When a surface Al atom (bonded to 5 Al, and to C of the adsorbate; 0.4 Å above the adsorbate-free surface's top heavy atom) beside reacted Mo(CO)6 (split into C6MoO5 (on Al) and O (on Al)) on pristine Al(111) (adsorption density 0.91 nm⁻²) is calculated with PBEsol ΔSCF on r2SCAN+rVV10 geometries (remark: its lab check passed, but had no case like this; other products may be lower), the BE(Al 2p3/2) relative to the Fermi edge with single-line experimental calibration is 72.62 eV and the XPS chemical shift of Al 2p3/2 from the substrate component is -0.02 eV.